Computed values

formula & symmetry & system & functional & calculated Eg [eV] \\
\hline
Pd2CuAuZn & Cmcm, no. 63 & at the lattice parameters of Pd2AgAuZn & DFT-HSE06 & 0.00 \\